{"compound": "GaMnB", "space_group": "Cmmm", "method": "r²SCAN", "mean Bader charge on manganese atoms [e]": 0.62, "mean Bader charge on gallium atoms [e]": 0.04, "mean Bader charge on boron atoms [e]": -0.66}
{"compound": "ZnCo5Ta2B2", "space_group": "P4/mbm", "method": "r²SCAN", "mean Bader charge on tantalum atoms [e]": 1.34, "mean Bader charge on cobalt atoms [e]": -0.30, "mean Bader charge on zinc atoms [e]": 0.08, "mean Bader charge on boron atoms [e]": -0.62}
{"compound": "InPdRh2Sc4", "space_group": "R-3m", "method": "r²SCAN", "mean Bader charge on scandium atoms [e]": 1.56, "mean Bader charge on rhodium atoms [e]": -1.84, "mean Bader charge on palladium atoms [e]": -1.56, "mean Bader charge on indium atoms [e]": -0.99}
{"compound": "AuRh4Nb5", "space_group": "P4/mmm", "method": "r²SCAN", "mean Bader charge on niobium atoms [e]": 1.02, "mean Bader charge on rhodium atoms [e]": -1.03, "mean Bader charge on gold atoms [e]": -0.95}
{"compound": "AlInHf4N2", "space_group": "P-6m2", "method": "r²SCAN", "mean Bader charge on hafnium atoms [e]": 1.44, "mean Bader charge on indium atoms [e]": -0.90, "mean Bader charge on aluminum atoms [e]": -0.89, "mean Bader charge on nitrogen atoms [e]": -2.00}
{"compound": "Pb2Np3S8", "space_group": "C2/m", "method": "r2SCAN+rVV10", "mean Bader charge on lead atoms [e]": 1.18, "mean Bader charge on neptunium atoms [e]": 2.04, "mean Bader charge on sulfur atoms [e]": -1.06}
{"compound": "RuCoMg2Ge2", "space_group": "Ibam", "method": "r²SCAN", "mean Bader charge on magnesium atoms [e]": 1.59, "mean Bader charge on cobalt atoms [e]": -0.45, "mean Bader charge on ruthenium atoms [e]": -0.97, "mean Bader charge on germanium atoms [e]": -0.88}
{"compound": "Na2TlScBr6", "space_group": "R3", "method": "r2SCAN+rVV10", "mean Bader charge on sodium atoms [e]": 0.88, "mean Bader charge on thallium atoms [e]": 0.70, "mean Bader charge on scandium atoms [e]": 1.94, "mean Bader charge on bromine atoms [e]": -0.73}